Task: estimate the r²SCAN+D3(BJ) result for Va_V^{0} (8-fold site) in V5P3 [P63/mcm, no. 193] (32-atom cell).
Answer: density of states within about 0.4 eV of the Fermi level 0.839 states/eV per atom

Task: estimate the r2SCAN result for WSiC2 [R3m, no. 160].
Answer: density of states within about 0.4 eV of the Fermi level 0.345 states/eV per atom

Task: estimate the PBEsol result for v_Cr^{0} in CrGa4 [Im-3m, no. 229] (25-atom cell).
Answer: density of states within about 0.4 eV of the Fermi level 0.380 states/eV per atom

Q: What does HISS give for Au_Ag in Ba3Ag2 [R-3, no. 148] (1 in 12)?
A: The density of states within about 0.4 eV of the Fermi level is 0.842 states/eV per atom.

Q: What does r2SCAN give for Mn_Ni in TaNbNi [Fmmm, no. 69] (1 in 12)?
A: The density of states within about 0.4 eV of the Fermi level is 0.926 states/eV per atom.

Q: What does HISS give for a neutral C vacancy in Sc3C [R-3m] (36-atom cell)?
A: The density of states within about 0.4 eV of the Fermi level is 0.826 states/eV per atom.

Task: estimate the PBEsol result for In_Y in ThSi2-type YSi2 [I41/amd, no. 141] (1 in 10).
Answer: density of states within about 0.4 eV of the Fermi level 0.420 states/eV per atom

Task: estimate the HSE06 result for Rh_Si^{0} in CaRhNiSi2 [I-4m2, no. 119] (25-atom cell).
Answer: density of states within about 0.4 eV of the Fermi level 0.382 states/eV per atom

Q: What does PBEsol give for Ca_Sr in SrMgInAl2 [Imm2, no. 44] (1 in 9)?
A: The density of states within about 0.4 eV of the Fermi level is 0.302 states/eV per atom.

Q: What does HISS give for Mn2CoAl2B2 [Cmmm, no. 65]?
A: The density of states within about 0.4 eV of the Fermi level is 0.212 states/eV per atom, the spin polarisation near the Fermi level is -15.93 % and the largest spin moment on one atom is 1.013 μB.

Q: What does HSE12s give for S_P in Y6SbP2Se3 [P-1, no. 2] (1 in 6)?
A: The density of states within about 0.4 eV of the Fermi level is 0.297 states/eV per atom.

Q: What does r²SCAN+SOC give for BaLaSb [I4/mmm, no. 139]?
A: The density of states within about 0.4 eV of the Fermi level is 1.054 states/eV per atom.